{"compound": "C40 titanium disilicide", "space_group": "P6222", "system": "isolated W impurity", "method": "DFT-r2SCAN", "solution energy of W [eV]": -1.31, "W solution enthalpy at saturation [eV]": -0.31, "change in supercell volume due to one W atom [Å³]": -3.2}
{"compound": "Ti6GaC", "space_group": "R-3", "system": "dilute W solute", "method": "DFT-r2SCAN", "solution energy of W [eV]": 0.50, "W solution enthalpy at saturation [eV]": 0.61, "change in supercell volume due to one W atom [Å³]": 1.8}